PET-OMAD-S (machine-learned potential) predicts that BaRh2Sn (R-3m) (+1.5% uniaxial deformation along [0001]) has a strain energy Es of 1.319 meV/atom and an applied uniaxial stress (σ > 0 for tension) of 1.150 GPa.
B3LYP predicts that LiZn2GaS4 (I-42m) has a calculated band-gap energy of 4.0 eV.
DFT (PBEsol) gives AgAlGeS4 (I-4) a bulk modulus B of 39 GPa.
HISS+SOC predicts that AsPS3 (Pc) has a calculated band-gap energy of 3.3 eV.
DFT (r2SCAN) predicts that Ga4PAsSb2 (Pmm2) (remark: without LO-TO splitting) has a maximum zone-center phonon frequency (no LO-TO splitting) of 328 1/cm.
DFT (LDA) gives SrMn2Bi2 (I4/mmm) (at a pressure of 0.5 GPa) a largest local magnetic moment (spin contribution) of 3.611 μ_B.
DFT (r2SCAN) predicts that Be2SnGeP4 (I-4) (-0.5% biaxial strain in the (001) plane) has a lowest ω_opt(Γ) (< 0 if imaginary) of 121.5 1/cm.
DFT (PBEsol) gives GaAlB2N4 (Pm) a cell volume per atom of 8 Å3/atom.